DFT results

Ga₁₆Co₇Ti (I4/mmm, No. 139); r²SCAN; largest atomic moment: 1.14 μB; magnetisation: 0.11 T; size of the spin polarisation at Fermi level: 21 %
Re5Al8 (I4/mmm); r²SCAN (remark: the magnetic order is undecided); largest atomic moment: 0.42 μB; magnetisation: 0.06 T; size of the spin polarisation at Fermi level: 5 %; lead of parallel spins over the best other order: 2 meV per magnetic atom
GaPt₆U (P4/mmm, No. 123); r²SCAN; largest atomic moment: 1.41 μB; magnetisation: 0.00 T; size of the spin polarisation at Fermi level: 0.00 %; lead of parallel spins over the best other order: -44 meV per magnetic atom
VSe₅ (Cmcm, No. 63); r2SCAN+rVV10; largest atomic moment: 1.22 μB; magnetisation: 0.00 T; size of the spin polarisation at Fermi level: 0.00 %; lead of parallel spins over the best other order: -9 meV per magnetic atom
Sr2Rh4B (I4/mmm); r²SCAN; largest atomic moment: 0.40 μB; magnetisation: 0.12 T; size of the spin polarisation at Fermi level: 48 %; lead of parallel spins over the best other order: 6 meV per magnetic atom
Sr₁₅CuO₃₂ (C2/m, No. 12); r2SCAN0 (remark: the magnetic order is undecided); largest atomic moment: 0.74 μB; magnetisation: 0.02 T
TcHg7GeAs6P6 (R3); r2SCAN+rVV10 (remark: the magnetic order is undecided); largest atomic moment: 2.04 μB; magnetisation: 0.07 T; size of the spin polarisation at Fermi level: 70 %; lead of parallel spins over the best other order: 6 meV per magnetic atom
MoSiO2(PO4) (C2/c); r2SCAN+U+rVV10; largest atomic moment: 1.73 μB; magnetisation: 0.00 T; lead of parallel spins over the best other order: -26 meV per magnetic atom
Cr2TiO5 (Cmcm); r2SCAN+U; largest atomic moment: 2.40 μB; magnetisation: 0.79 T; lead of parallel spins over the best other order: 4 meV per magnetic atom
Ni₂Ba₂GeP (C2/m, No. 12); r²SCAN (remark: the magnetic order is undecided); largest atomic moment: 0.15 μB; magnetisation: 0.00 T; size of the spin polarisation at Fermi level: 0.00 %; lead of parallel spins over the best other order: -1.5 meV per magnetic atom
GaMn (R-3m, No. 166); r²SCAN; largest atomic moment: 3.48 μB; magnetisation: 0.00 T; size of the spin polarisation at Fermi level: 0.00 %; lead of parallel spins over the best other order: -62 meV per magnetic atom; vs measured: GaMn (L1_0, P4/mmm): saturation magnetisation 0.78 T
Ni₂Si₄O₁₁ (P1, No. 1); r2SCAN+U; largest atomic moment: 1.70 μB; magnetisation: 0.21 T
Ir₄Ni (I4/m, No. 87); r²SCAN; largest atomic moment: 0.71 μB; magnetisation: 0.21 T; size of the spin polarisation at Fermi level: 23 %; lead of parallel spins over the best other order: 19 meV per magnetic atom
Li3Mg5Ti14Si2O32 (P1); r2SCAN+U; largest atomic moment: 0.71 μB; magnetisation: 0.02 T
Pt₃Ni₄CoW₄ (Pmm2, No. 25); r²SCAN; largest atomic moment: 1.25 μB; magnetisation: 0.00 T; size of the spin polarisation at Fermi level: 0.00 %; lead of parallel spins over the best other order: -32 meV per magnetic atom
InNiO₃ (Pnma, No. 62); r²SCAN; largest atomic moment: 0.95 μB; magnetisation: 0.23 T; size of the spin polarisation at Fermi level: 100 %; lead of parallel spins over the best other order: 35 meV per magnetic atom